tetragonal FeNiZnF6 in P42nm was studied in r2SCAN+U, where its basal-plane hole effective mass equals 38 m_0 and its hole effective mass along c equals 10 m_0. Within r2SCAN meta-GGA, tetragonal Fe2Cu2Ba3O5Se2 in I4/mmm is found to have a basal-plane hole effective mass of 0.69 m_0. Within r2SCAN+U+rVV10, rhombohedral Co2KSbCl8 in R-3 is found to have a basal-plane hole effective mass of 6.8 m_0 and a hole effective mass along c of 8.3 m_0. Within r2SCAN meta-GGA, K3Sc2RhO6 in C2/m is found to have a hole effective mass along [010] of 5.1 m_0, a hole band mass in a direction inclined at 7° to [100] of 5.1 m_0 and a hole effective mass at 7° from the normal to the ab plane of 12 m_0. Within r2SCAN+rVV10, triclinic C12H18O2S in P-1 is found to have an effective mass of holes in the a direction of 6.7 m_0, a mh* at 7° from [01−1] of 27 m_0 and a mh* at 19° from [011] of 36 m_0. Within r2SCAN+rVV10, C13H12ClN3O4 in C2/c is found to have a hole effective mass along c of 1.4 m_0. Within r2SCAN+rVV10, tetragonal Hg2Fr3Cl7 in I4/mmm is found to have a basal-plane hole effective mass of 0.50 m_0. Within r2SCAN meta-GGA, triclinic CrRa2N3 in P-1 is found to have a hole effective mass at 19° from the normal to the ab plane of 3.0 m_0, a mh* at 14° from [1−10] of 11 m_0 and a mh* at 15° from [111] of 21 m_0. trigonal Au3CsSe2 in P-3m1 was studied in r2SCAN+rVV10, where its basal-plane hole effective mass equals 0.47 m_0 and its hole effective mass along c equals 1.1 m_0. Within r2SCAN+rVV10, monoclinic BiPb2NaCl8 in P2/m is found to have a mh* at 20° from [10−1] of 0.88 m_0, a hole effective mass along [010] of 1.1 m_0 and a mh* at 22° from [101] of 1.8 m_0. orthorhombic Pa2SrN4 in Cmcm was studied in r2SCAN meta-GGA, where its hole effective mass along c equals 0.56 m_0, its effective mass of holes in the a direction equals 3.1 m_0 and its hole effective mass along [010] equals 4.8 m_0. Within r2SCAN+rVV10, monoclinic YSbBr6 in C2 is found to have a hole effective mass at 17° from the normal to the bc plane of 1.2 m_0, a hole band mass in a direction inclined at 17° to [001] of 2.6 m_0 and a hole effective mass along [010] of 3.4 m_0. Within r2SCAN+rVV10, monoclinic AcTl5Se4 in C2/m is found to have a hole effective mass along [010] of 0.24 m_0, a hole effective mass at 7° from the normal to the ab plane of 0.33 m_0 and a hole band mass in a direction inclined at 7° to [100] of 5.3 m_0. trigonal VTiLaO6 in P3 was studied in r2SCAN meta-GGA, where its basal-plane hole effective mass equals 2.3 m_0 and its hole effective mass along c equals 2.5 m_0. triclinic NpHg2AgO6 in P-1 was studied in r2SCAN+rVV10, where its hole band mass in a direction inclined at 19° to [100] equals 2.0 m_0, its mh* at 6° from [101] equals 3.3 m_0 and its hole effective mass at 11° from the normal to the ac plane equals 3.6 m_0. orthorhombic CaBaK2Sb2 in Pmc21 was studied in r2SCAN+rVV10, where its hole effective mass along c equals 0.56 m_0, its effective mass of holes in the a direction equals 0.80 m_0 and its hole effective mass along [010] equals 34 m_0. monoclinic CdLaRbO3 in P21/m was studied in r2SCAN meta-GGA, where its mh* at 21° from [101] equals 3.8 m_0, its hole effective mass along [010] equals 5.6 m_0 and its mh* at 2° from [10−1] equals 13 m_0. monoclinic CrLi3H7 in Cm was studied in r2SCAN meta-GGA, where its mh* at 3° from [10−1] equals 25 m_0 and its hole effective mass along [010] equals 34 m_0. Within r2SCAN+rVV10, monoclinic RbAs2Cl8 in C2/m is found to have a mh* at 18° from [101] of 9.5 m_0 and a hole effective mass along [010] of 23 m_0. Within r2SCAN+rVV10, monoclinic PdLiCl4 in P21/c is found to have a hole effective mass along [010] of 12 m_0, a mh* at 23° from [10−1] of 22 m_0 and a mh* at 12° from [101] of 45 m_0. Within r2SCAN meta-GGA, monoclinic Na2CuV2O4F6·2H2O in P21/c is found to have a hole effective mass along [010] of 7.2 m_0 and an effective mass of holes in the a direction of 20 m_0. Within r2SCAN+rVV10, Rb2K2OI2 in I4/mmm is found to have a basal-plane hole effective mass of 1.5 m_0. Within r2SCAN+rVV10, monoclinic Cd3Cs2Br8 in C2/m is found to have a hole effective mass along [010] of 4.0 m_0 and a hole band mass in a direction inclined at 3° to [001] of 6.6 m_0. monoclinic RhPbH2F8 in C2/m was studied in r2SCAN+rVV10, where its hole effective mass along c equals 0.87 m_0, its hole effective mass along [010] equals 13 m_0 and its effective mass of holes normal to the (100) plane equals 20 m_0. Within r2SCAN meta-GGA, monoclinic Cd2CN2F2 in C2/m is found to have a hole effective mass along [010] of 0.72 m_0, a hole band mass in a direction inclined at 5° to [100] of 1.8 m_0 and a hole effective mass at 5° from the normal to the ab plane of 32 m_0. monoclinic C10H19NO in P21 was studied in r2SCAN+rVV10, where its effective mass of holes in the a direction equals 7.1 m_0. orthorhombic AgRbCsP in Ama2 was studied in r2SCAN+rVV10, where its hole effective mass along c equals 1.6 m_0, its hole effective mass along [010] equals 3.1 m_0 and its effective mass of holes in the a direction equals 3.4 m_0. Within r2SCAN+U, tetragonal Ca3CoSe4O12 in I41/a is found to have a basal-plane hole effective mass of 6.4 m_0. Within r2SCAN+rVV10, orthorhombic InCaBr3 in Cmcm is found to have a hole effective mass along c of 1.2 m_0, a hole effective mass along [010] of 2.0 m_0 and an effective mass of holes in the a direction of 2.1 m_0. C12H8FN3 in P-1 was studied in r2SCAN+rVV10, where its hole effective mass at 7° from the normal to the ac plane equals 7.5 m_0, its mh* at 29° from [11−1] equals 17 m_0 and its mh* at 8° from [101] equals 30 m_0. AgHg2GaTe4 in I-42m was studied in r2SCAN+rVV10, where its basal-plane hole effective mass equals 0.56 m_0 and its hole effective mass along c equals 0.52 m_0. Within r2SCAN meta-GGA, trigonal RuSnBaO6 in P-31c is found to have a basal-plane hole effective mass of 10 m_0 and a hole effective mass along c of 17 m_0.